PBEsol run on PdPt₃Si₄ [Pm], Vac_Pd⁰, pure-element reservoirs, 32-atom supercell finished: formation energy E_f = 1.80 eV
optB86b-vdW run on ordered W₀.₅Mo₀.₅STe [P6̄m2], Hᵢ⁰, pure-element reservoirs, 24-atom supercell (remark: doubtful: it includes the strain energy of another functional's geometry) finished: formation energy E_f = 0.33 eV
PBE run on LiMg [Amm2], neutral Li vacancy, under -1.5% of biaxial strain in the (10-10) plane, 32-atom cell, Li-rich finished: formation energy E_f = 0.82 eV
MACE-MPA-0 (machine-learned potential) run on SnSi₂Ge₃ [P3m1], Ge_Sn⁰, pure-element reservoirs, 24-atom supercell finished: formation energy E_f = -0.20 eV
MACE-MPA-0 (machine-learned potential) run on 1T-PdTe₂, Vac_Pd⁰, in the tellurium-rich limit, using a cell of 27 atoms finished: formation energy E_f = 0.24 eV
MACE-MPA-0+D3(BJ) (machine-learned potential) run on ordered BaZr₀.₅Ti₀.₅O₃ [P4mm], Oᵢ⁰, pure-element reservoirs, 30-atom supercell finished: formation energy E_f = 1.33 eV
rev-vdW-DF2 run on 2H-WS2 [P63/mmc], neutral S interstitial, 24-atom cell, S-rich finished: formation energy E_f = 2.82 eV
LDA run on bixbyite Y₂O₃, Vac_Y⁰ (site 2 of 2), in the oxygen-rich limit, using a cell of 40 atoms (remark: doubtful: it includes the strain energy of another functional's geometry) finished: formation energy E_f = 4.51 eV
LDA run on Hf3ZrN4 [Pm-3m], neutral N vacancy (next to 4 Hf and 2 Zr), 32-atom cell, from the pure elements (remark: doubtful: it includes the strain energy of another functional's geometry) finished: formation energy E_f = 4.12 eV
vdW-DF2 run on Al₂InP₂As [P3m1], Vac_P⁰ (next to 3 Al and 1 In), pure-element reservoirs, 24-atom supercell (remark: doubtful: it includes the strain energy of another functional's geometry) finished: formation energy E_f = 2.84 eV
PBEsol run on ordered Mg₀.₇₅Zn₀.₂₅O [Pmm2], Cuᵢ⁰, +0.75% equibiaxial strain in (010) ∥ {0001}_hex, supercell size: 32 atoms, pure elemental reservoirs finished: formation energy E_f = 4.25 eV
PET-OMat-S (machine-learned potential) run on InGaN2 [P3m1], neutral N vacancy (next to 1 Ga and 3 In), 36-atom cell, from the pure elements finished: formation energy E_f = 0.98 eV
PET-OMat-S+D3(BJ) (machine-learned potential) run on AlGaInAs₃ [P1], In_As⁰ (site 3 of 6), pure-element reservoirs, 24-atom supercell finished: formation energy E_f = 2.04 eV
PBE run on Al₂GaP₂As [P1], Vac_P⁰ (site 2 of 4), pure-element reservoirs, 24-atom supercell finished: formation energy E_f = 3.62 eV
PET-OMat-S (machine-learned potential) run on orthorhombic WTe₂, Vac_Te⁰ (site 3 of 4), in the tellurium-rich limit, using a cell of 24 atoms (remark: doubtful: it includes the strain energy of another functional's geometry) finished: formation energy E_f = 2.08 eV
PET-MAD-S 1.6 (machine-learned potential) run on double perovskite AgCs₂SbCl₆ [Fm3̄m], Vac_Cs⁰, pure-element reservoirs, 30-atom supercell finished: formation energy E_f = 4.07 eV
PBE run on Sb₂Se₂Te, Te_Sb⁰ (next to 3 Se and 3 Te) in a sheet, pure-element reservoirs, 35-atom supercell (remark: doubtful: it includes the strain energy of another functional's geometry) finished: formation energy E_f = 1.41 eV
LDA run on Co4GeSi3 [R3], neutral Ge-on-Si antisite, 32-atom cell, from the pure elements (remark: doubtful: it includes the strain energy of another functional's geometry) finished: formation energy E_f = 0.82 eV
PET-OMat-S+D3(BJ) (machine-learned potential) run on Ga₃PAs₂ [P3m1], Vac_Ga⁰ (next to 1 As and 3 P), +0.5% equibiaxial strain in (0001) ∥ cubic {111}, supercell size: 24 atoms, pure elemental reservoirs finished: formation energy E_f = 3.83 eV
PBEsol run on CuAu-I ordered In₀.₅Ga₀.₅As [P4̄m2], In_Ga⁰, pure-element reservoirs, 32-atom supercell finished: formation energy E_f = 0.18 eV
r2SCAN run on Ge3N4 [P31c], neutral N vacancy (site 4 of 4), 28-atom cell, N-rich (remark: doubtful: it includes the strain energy of another functional's geometry) finished: formation energy E_f = 3.30 eV
PBEsol run on ordered GaSb₀.₅As₀.₅ [P4̄m2], Vac_Ga⁰ (next to 2 As and 2 Sb), pure-element reservoirs, 24-atom supercell (remark: doubtful: the cell isn't fully relaxed) finished: formation energy E_f = 2.24 eV
PBE run on VNbN₂ [Pmm2], Nᵢ⁰, pure-element reservoirs, 32-atom supercell (remark: doubtful: it includes the strain energy of another functional's geometry) finished: formation energy E_f = 3.89 eV
PET-OMat-S (machine-learned potential) run on Zn4SeTe3 [Amm2], neutral Te-on-Se antisite, 32-atom cell, from the pure elements finished: formation energy E_f = 0.33 eV
PET-OMAD-S (machine-learned potential) run on Hf4Al2CN [P-3m1], neutral C-on-N antisite, 32-atom cell, from the pure elements finished: formation energy E_f = 1.48 eV
PET-OMAD-S (machine-learned potential) run on Pb₃SSe₂ [Immm], Se_Pb⁰ (site 2 of 2), pure-element reservoirs, 30-atom supercell finished: formation energy E_f = 1.96 eV
PW91 run on ordered Ge₀.₀₆₂₅Si₀.₉₃₇₅ [Cm], Vac_Si⁰ (site 14 of 15), in the silicon-rich limit, using a cell of 48 atoms (remark: doubtful: it includes the strain energy of another functional's geometry) finished: formation energy E_f = 2.47 eV
r²SCAN+rVV10 run on PtZrSn₂S₄Se₄, Sn_Se⁰ (next to 2 Sn and 1 Zr) in a sheet, pure-element reservoirs, 36-atom supercell (remark: doubtful: it includes the strain energy of another functional's geometry) finished: formation energy E_f = 2.47 eV
PBE run on HfTaAlC [P-3m1], neutral Hf vacancy, 32-atom cell, from the pure elements finished: formation energy E_f = 5.54 eV
MACE-MPA-0+D3(BJ) (machine-learned potential) run on ordered WS₀.₅SeTe₀.₅ [P3m1], Vac_Se⁰ (site 1 of 2), pure-element reservoirs, 24-atom supercell finished: formation energy E_f = 2.91 eV
LDA run on ordered In₀.₂₅Ga₀.₇₅Sb₀.₇₅As₀.₂₅ [Amm2], Vac_Ga⁰ (next to 2 As and 2 Sb), pure-element reservoirs, 32-atom supercell (remark: doubtful: it includes the strain energy of another functional's geometry) finished: formation energy E_f = 2.19 eV
PBE run on AlGaInSb₃ [P1], Vac_In⁰ (site 2 of 2), pure-element reservoirs, 24-atom supercell (remark: doubtful: it includes the strain energy of another functional's geometry) finished: formation energy E_f = 1.38 eV